LDA (VWN) run on orthorhombic ZnPdAgMg (No. 47) (remark: doubtful: it includes the strain energy of another functional's geometry) finished: mixing energy relative to MgAg2Zn and MgPd2Zn in the P4/mmm structure = 21.09 meV/atom
GGA-PBEsol run on orthorhombic TaGaO4 (No. 30), neutral Ga vacancy defect, 24-atom supercell (remark: doubtful: the cell isn't fully relaxed) finished: total spin magnetic moment of the cell = 3 μB, maximum spin magnetic moment on a single atom = 0.467 μB
r²SCAN run on SrCa3Zn (Cm) finished: lattice parameter along the a axis = 13.59 Å, length of lattice vector b = 4.213 Å, unit cell dimension c = 14.61 Å, ρ = 2.356 g/cm³, mean nearest-neighbour distance = 3.222 Å, angle between the a and c axes of the conventional cell = 113.0 degrees
LDA run on Zr4AuAs (P4/mcc), (101) surface, 8.4 Å film finished: E_vac − EF = 3.43 eV
r²SCAN+SOC run on triclinic Nb2TaSi4Ge2 (No. 1) finished: formation energy per atom = -0.42 eV/atom
PET-OMAD-S (machine-learned potential) run on orthorhombic AuYSi (No. 36) finished: bulk modulus K = 95 GPa
mTASK run on monoclinic Zn3Fe3Nb2Zr4 (No. 12) finished: electronic DOS in a window of about ±0.4 eV centered on the Fermi energy = 0.643 states/eV per atom, spin polarisation in the vicinity of the Fermi level = 4.78 %, maximum spin magnetic moment on a single atom = 2.509 μB
GGA-PBEsol run on ScZnIn (P-62m) finished: lowest zone-center optical phonon frequency (negative if imaginary) = 78.27 cm^-1
r²SCAN+D3(BJ)+SOC run on monoclinic In6NPAs4 (No. 6), Se replacing As (site 2 of 4), 1-in-8 replacement finished: substitutional energy = -0.35 eV
GGA-PBEsol run on orthorhombic ordered Hf0.5Zr0.5TiAs (No. 63) finished: isotropic aggregate VP = 5.498 km s⁻¹, transverse wave speed cT in a polycrystalline solid = 3.015 km s⁻¹, θD^el = 389.1 K
HSEsol run on tetragonal ZnSrCl4 (No. 88) finished: computed band gap Eg = 5.92 eV
HISS run on trigonal ZnPd2Mg6(11-20) slab (No. 164), slab thickness = 4.6 Å (remark: doubtful: it includes the strain energy of another functional's geometry) finished: E_surf = 0.80 J m⁻²
GGA-PBEsol run on tetragonal ordered In0.2Al0.8N (No. 82) finished: bulk modulus K = 186 GPa
PET-OMat-S+D3(BJ) (machine-learned potential) run on rhombohedral Sn2HfSe6 (No. 148), P replacing Se, 1-in-24 replacement finished: substitutional energy = 1.77 eV
r²SCAN+D3(BJ)-ATM run on tetragonal IrLaSbO(100) slab (No. 129), slab thickness = 8.4 Å finished: electronic DOS in a window of about ±0.2 eV centered on the Fermi energy = 0.223 states/eV per atom
r²SCAN+SOC run on rhombohedral CdPb3S2Se2(11-20) slab (No. 166), slab thickness = 10.4 Å (remark: doubtful: it includes the strain energy of another functional's geometry) finished: E_surf = 0.33 J m⁻²